When the (010) surface of SnGe2STe2 (space group Cm) (6.3 Å film) is calculated with PET-MAD-S 1.6 (machine-learned potential), the surface energy γ is 0.40 J/m2.
When a Cu-on-Pt substitution (CuPt) in Ti2Pt2GeSi (space group P-4m2, #115) (1/16 substitution) is calculated with r²SCAN, the theoretical largest gap near EF is 1.081 eV and the theoretical HOMO-LUMO energy gap ΔEHL is 0.000 eV.
We ran GGA-PBEsol on Al2In4SbAs4P (space group P1, #1) and found that its mean Al–neighbor distance (4 nearest neighbors) is 2.495 angstrom.
When Pb5S4Se (space group I4/mmm) is calculated with DFT-LDA, the single-crystal elastic constant C44 is 18.62 GPa, the ν_VRH is 0.276, the vL (polycrystal) is 3.644 km s⁻¹, the transverse acoustic velocity vT in polycrystalline form is 2.026 km s⁻¹ and the Debye temperature ΘD from the average sound velocity is 228.0 K.
When a neutral O vacancy (VO) in ordered Ge0.5Si0.5O2 (space group I-4, #82) (relative to the pure elements, supercell of 30 atoms) is calculated with DFT-LDA (remark: doubtful: it includes the strain energy of another functional's geometry), the formation energy is 4.23 eV.
When a neutral Au vacancy (VAu) (2-fold site) in CsAuBr3 perovskite (space group I4/mmm, #139) (30 atoms per supercell) is calculated with GGA-PBE (remark: doubtful), the theoretical HOMO-LUMO energy gap ΔEHL is 0.000 eV.
When the (100) surface of TiSi (titanium monosilicide) (space group Cmmm, #65) (slab thickness = 9.1 Å) is calculated with DFT-LDA (remark: doubtful: it includes the strain energy of another functional's geometry), the surface energy γ is 2.00 J/m2.
When the (010) surface of ordered Ge0.5Sn0.5O2 (space group Cmmm, #65) (slab thickness = 10.0 Å) is calculated with DFT-LDA, the electron affinity is 6.73 eV.
We ran r²SCAN on FeCoNi (space group I4mm) and found that its DOS within ~0.4 eV of EF is 0.764 states/eV per atom, its spin polarization near the Fermi level is -66.44 % and its maximum local spin moment is 2.874 Bohr magnetons.
When Hf2SiGeO8 (space group Immm, #71) is calculated with PBE0@PBE, the theoretical electronic band gap is 4.07 eV.
We ran r²SCAN on the (010) surface of AuCuSn8 (space group C222, #21) (slab thickness = 11.6 Å) and found that its work function Φ is 4.12 eV.
When the (001) surface of SnS2 (space group Fd-3m) (13.2 Å film) is calculated with PET-MAD-S 1.6 (machine-learned potential), the surface energy γ is 0.42 J/m2.
We ran GGA-PBEsol on W substituting for Ti in TiCo2Be (space group Fm-3m) (12.5% W) (remark: doubtful) and found that its DOS within ~0.4 eV of EF is 0.382 states/eV per atom.
We ran r²SCAN+rVV10 on Mg2TiGeO6 (space group R3, #146) and found that its theoretical largest gap near EF is 3.767 eV and its theoretical HOMO-LUMO energy gap ΔEHL is 3.767 eV.
We ran SevenNet-l3i5 (machine-learned potential) on the (11-20) surface of FeCo (space group P-6m2, #187) (slab thickness = 4.8 Å) and found that its surface energy γ is 3.30 J/m2.
We ran optB86b-vdW on Pt2Si (space group I4/mmm) and found that its heat of formation is -0.67 eV per atom. As measured, it has a formation enthalpy of -213.4 kJ/mol.